DFT results

With DFT-r2SCAN, we obtain for a carbon substitutional on silicon paired with a sulfur substitutional on oxygen in low quartz (SiO2) (defect charge of 0) (remark: such values missed their lab check) an initial-state O 1s binding-energy shift from the perfect crystal (mean over 2 atoms 1.9 Å from the defect's centre) of 0.62 eV, an initial-state O 1s binding-energy shift from the perfect crystal (one atom 2.0 Å from the defect's centre) of 0.69 eV, an initial-state O 1s binding-energy shift from the perfect crystal (one atom 3.2 Å from the defect's centre) of 0.04 eV, an initial-state O 1s binding-energy shift from the perfect crystal (one atom 3.3 Å from the defect's centre, the lower in value of 2 sorts there) of 0.06 eV, an initial-state O 1s binding-energy shift from the perfect crystal (one atom 3.3 Å from the defect's centre, the higher in value of 2 sorts there) of 0.22 eV and an initial-state O 1s binding-energy shift from the perfect crystal (mean over 2 atoms 3.6 Å from the defect's centre) of 0.07 eV.